First-principles data

ωB97X-D3(BJ) predicts that the abstraction RuCl2(CO)3(g) + SiCl3(g) → RuCl(CO)3(g) + SiCl4(g) has a ΔS_r(T = 298 K, P = 1 bar) of -15.0 J/(mol K) and a zero-point energy difference (products minus reactants) of -0.6 kJ mol⁻¹.